Simulation summary

r²SCAN predicts that PuNi3-type Ni₃Pr has a volume per atom of 15.0 A^3/atom.